First-principles data

Task: estimate the r2SCAN+rVV10 result for the band of the Si-O stretch of O bonded to Hf and Si (mixed with the Hf-O stretch of O bonded to Hf and Si; one mode per cell) at the reacting site before the step Hf-O-H* + GaMe3 → Hf-O-GaMe2* + CH4 (earlier: HfCl4 binds at O-H and loses Cl as HCl, then H2O replaces the grafted group's Cl with OH, releasing HCl (three times)) on α-cristobalite SiO₂(101) with a single-silanol density of 4.9 nm⁻² (A_cell = 1.6 nm²).
Answer: d_avg of the bonds involved in the stretching mode 1.608 Å, Cartesian IFC between the bonded atoms in the bond direction 26.6 eV/Å² and fraction of the band's vibrational character from the assigned motion 50 %